Crystal	Symmetry	Theory	Remark	ω<sub>max</sub>(Γ) [cm⁻¹]
orthorhombic SnSi<sub>3</sub>C<sub>4</sub>	Amm2, orthorhombic	GFN1-xTB (tight binding)	without LO-TO splitting	812